Compound & Symmetry & System & Functional & Remark & E_surf [J/m²] \\
\hline
Cu2CdSiTe2Se2 & C2 & (100) surface & r2SCAN+rVV10 & - & 0.42 \\
ditantalum pentoxide & Pmmn & (010) surface & DFT (r2SCAN) & - & 0.82 \\
Bi11CrF36 & C2 & (11-1) surface & DFT (PBEsol) & perhaps lowered by a distortion & 0.36 \\
La2Pt4B & P21/m & (10-1) surface & DFT (r2SCAN) & - & 1.10 \\
YGe2 & Cmcm & (111) surface & DFT (r2SCAN) & - & 0.72 \\
Ga4SnAs2Te & I-42m & (103) surface & r2SCAN+rVV10 & - & 0.68 \\
Sr2CdAs2 & Cmc21 & (001) surface & r2SCAN+rVV10 & may be polar & 0.88 \\
Tb2PdAg & Fm-3m & (211) surface & DFT (r2SCAN) & - & 1.12 \\